First-principles data

Tb<sub>4</sub>N<sub>2</sub>Se<sub>3</sub> in C2/m, no. 12 was studied in DFT (r2SCAN), where its energy separation between the two highest valence bands equals 0.55 eV.
Within DFT (r2SCAN), NaLa<sub>2</sub>PaN<sub>4</sub> in Fmm2, no. 42 is found to have an energy separation between the two highest valence bands of 0.04 eV.
Within DFT (r2SCAN), Ba<sub>2</sub>SrTi<sub>2</sub>O<sub>7</sub> in I4/mmm, no. 139 is found to have an energy separation between the two highest valence bands of 0.00 eV.
At2Cl in C2 was studied in r²SCAN+rVV10, where its energy separation between the two highest valence bands equals 0.01 eV.
NbNiIn in F-43m, no. 216 was studied in DFT (r2SCAN), where its energy separation between the two highest valence bands equals 0.00 eV.
Within r²SCAN+rVV10, Ca<sub>4</sub>Sb<sub>2</sub>S in I4/mmm, no. 139 is found to have an energy separation between the two highest valence bands of 0.15 eV.
C<sub>14</sub>H<sub>10</sub>ClNO<sub>2</sub> in Cc, no. 9 was studied in r²SCAN+rVV10, where its energy separation between the two highest valence bands equals 0.00 eV.
C<sub>2</sub>H<sub>6</sub>N<sub>8</sub>O<sub>5</sub> in P-1, no. 2 was studied in r²SCAN+rVV10, where its energy separation between the two highest valence bands equals 0.01 eV.
AgCuCdSiSe<sub>4</sub> in I-4, no. 82 was studied in DFT (r2SCAN), where its energy separation between the two highest valence bands equals 0.00 eV.
KBiTeO<sub>6</sub> in P312, no. 149 was studied in DFT (r2SCAN), where its energy separation between the two highest valence bands equals 0.01 eV.
RbYSe<sub>2</sub> in R-3m, no. 166 was studied in r²SCAN+rVV10, where its energy separation between the two highest valence bands equals 0.00 eV.
Ca<sub>2</sub>NbN<sub>3</sub> in C2/c, no. 15 was studied in DFT (r2SCAN), where its energy separation between the two highest valence bands equals 0.77 eV.
Within r²SCAN+rVV10, SrAl<sub>4</sub>Te<sub>7</sub> in Pmn2<sub>1</sub>, no. 31 is found to have an energy separation between the two highest valence bands of 0.00 eV.
Within r²SCAN+rVV10, C<sub>6</sub>H<sub>7</sub>Br<sub>2</sub>N in P2<sub>1</sub>/c, no. 14 is found to have an energy separation between the two highest valence bands of 0.00 eV.
Within DFT (r2SCAN), Sr<sub>10</sub>(AsO<sub>4</sub>)<sub>6</sub>S in P-3, no. 147 is found to have an energy separation between the two highest valence bands of 0.00 eV.
CdGeAsP in I2<sub>1</sub>2<sub>1</sub>2<sub>1</sub>, no. 24 was studied in DFT (r2SCAN), where its energy separation between the two highest valence bands equals 0.10 eV.
BaAcAgS<sub>3</sub> in Cmcm, no. 63 was studied in r²SCAN+rVV10, where its energy separation between the two highest valence bands equals 0.00 eV.
Within DFT (r2SCAN), BaAl2TeO6 in C2/c is found to have an energy separation between the two highest valence bands of 0.11 eV.
Rb2Sc2HfS6 in C2/m was studied in r²SCAN+rVV10, where its energy separation between the two highest valence bands equals 0.00 eV.
Mg2TiGeN4 in Pmn21 was studied in DFT (r2SCAN), where its energy separation between the two highest valence bands equals 0.00 eV.
C16H16O5S in P-1 was studied in r²SCAN+rVV10, where its energy separation between the two highest valence bands equals 0.00 eV.
ReH<sub>7</sub>C<sub>2</sub>O<sub>5</sub> in P-1, no. 2 was studied in r²SCAN+rVV10, where its energy separation between the two highest valence bands equals 0.10 eV.
Within DFT (r2SCAN), beta-Sn<sub>2</sub>P<sub>2</sub>O<sub>7</sub> is found to have an energy separation between the two highest valence bands of 0.13 eV.
Within DFT (r2SCAN), CaScH<sub>5</sub> in C2/c, no. 15 is found to have an energy separation between the two highest valence bands of 1.32 eV.
Within r²SCAN+rVV10, SrAl<sub>2</sub>Te<sub>4</sub> in I422, no. 97 is found to have an energy separation between the two highest valence bands of 0.01 eV.
Cs<sub>2</sub>CdBrCl<sub>3</sub> in Immm, no. 71 was studied in r²SCAN+rVV10, where its energy separation between the two highest valence bands equals 0.21 eV.
Within r²SCAN+rVV10, C<sub>30</sub>H<sub>40</sub>S<sub>2</sub> in P-1, no. 2 is found to have an energy separation between the two highest valence bands of 0.20 eV.
Within r²SCAN+rVV10, C14H15N3O4 in P-1 is found to have an energy separation between the two highest valence bands of 0.01 eV.
Within r²SCAN+rVV10, C₄H₈AgFN₈ in P1̄ is found to have an energy separation between the two highest valence bands of 0.27 eV.
Sr3Ga2As4 in C2/c was studied in r²SCAN+rVV10, where its energy separation between the two highest valence bands equals 0.38 eV.
Within r²SCAN+rVV10, RaSrBiI in R3m, no. 160 is found to have an energy separation between the two highest valence bands of 0.00 eV.
Within DFT (r2SCAN), Tb3GaO6 in Cmc21 is found to have an energy separation between the two highest valence bands of 0.11 eV.